Computed values

Li [Im-3m]
functional: DFT (PBEsol)
elastic constant C44: 11.02 GPa
measured: C44 10.8 GPa (bcc, 78 K)

In3GaSe3S [P3m1]
functional: SevenNet-0+D3(BJ) (machine-learned potential)
elastic constant C44: 8.21 GPa

SSb2SeTe [R3m]
functional: MACE-MPA-0+D3(BJ) (machine-learned potential)
elastic constant C44: 26.47 GPa
Hill-averaged Poisson ratio: 0.315

AlLiO6Sn2 [R3]
functional: MACE-MPA-0 (machine-learned potential)
elastic constant C44: 68.18 GPa
Hill-averaged Poisson ratio: 0.275
longitudinal sound speed in the polycrystalline material: 6.610 km s⁻¹
polycrystalline transverse sound velocity: 3.685 km s⁻¹
Debye characteristic temperature from elastic data: 550.5 K

Ag2Cu7Pd3 [P-4m2]
functional: PET-OMat-S (machine-learned potential)
elastic constant C44: 64.59 GPa

CoCu2Al [R-3m]
functional: EAM (force field)
elastic constant C44: 21.22 GPa
Hill-averaged Poisson ratio: 0.351
longitudinal sound speed in the polycrystalline material: 4.205 km s⁻¹
polycrystalline transverse sound velocity: 2.014 km s⁻¹
Debye characteristic temperature from elastic data: 288.1 K

GdGaO3 [R3c]
functional: SevenNet-0 (machine-learned potential)
elastic constant C44: 60.38 GPa

CuAu-type As2GaIn
functional: PET-OMat-S (machine-learned potential)
elastic constant C44: 37.24 GPa
Hill-averaged Poisson ratio: 0.265
Vickers hardness (empirical model): 4.353 GPa
longitudinal sound speed in the polycrystalline material: 4.164 km s⁻¹
polycrystalline transverse sound velocity: 2.354 km s⁻¹
Debye characteristic temperature from elastic data: 260.8 K

GeSi [P-3m1], keeping the SiSn lattice
functional: PET-MAD-S 1.6 (machine-learned potential)
elastic constant C44: 35.21 GPa
Hill-averaged Poisson ratio: 0.024
longitudinal sound speed in the polycrystalline material: 4.992 km s⁻¹
polycrystalline transverse sound velocity: 3.487 km s⁻¹
Debye characteristic temperature from elastic data: 376.0 K

HgZn2S2Se [P3m1]
functional: Stillinger-Weber (force field)
elastic constant C44: 29.54 GPa

AsGa3P2 [P3m1]
functional: GFN1-xTB (tight binding)
elastic constant C44: 32.21 GPa
Hill-averaged Poisson ratio: 0.267
Vickers hardness (empirical model): 5.403 GPa
longitudinal sound speed in the polycrystalline material: 5.195 km s⁻¹
polycrystalline transverse sound velocity: 2.929 km s⁻¹
Debye characteristic temperature from elastic data: 341.3 K

Pb4SnTe5 [I4/mmm]
functional: GFN1-xTB (tight binding)
elastic constant C44: 15.05 GPa
Hill-averaged Poisson ratio: 0.279
longitudinal sound speed in the polycrystalline material: 4.266 km s⁻¹
polycrystalline transverse sound velocity: 2.360 km s⁻¹
Debye characteristic temperature from elastic data: 254.3 K

AgBiPd2 [Fm-3m]
functional: DFT (PBEsol)
elastic constant C44: 52.61 GPa
Hill-averaged Poisson ratio: 0.412

Pb3PtSe3Te [P4/mmm]
functional: PET-MAD-S 1.6 (machine-learned potential)
elastic constant C44: 15.81 GPa
Hill-averaged Poisson ratio: 0.287
longitudinal sound speed in the polycrystalline material: 3.128 km s⁻¹
polycrystalline transverse sound velocity: 1.708 km s⁻¹
Debye characteristic temperature from elastic data: 187.9 K

B4C4CaHf [P4/m]
functional: MACE-MPA-0 (machine-learned potential)
elastic constant C44: 49.02 GPa

Mg2Pd [P6_222]
functional: EAM (force field)
remark: doubtful: it relaxed to a cell whose proportions differ from the given one's by over 8%
elastic constant C44: 5.29 GPa
Hill-averaged Poisson ratio: 0.407
longitudinal sound speed in the polycrystalline material: 4.261 km s⁻¹
polycrystalline transverse sound velocity: 1.690 km s⁻¹
Debye characteristic temperature from elastic data: 208.4 K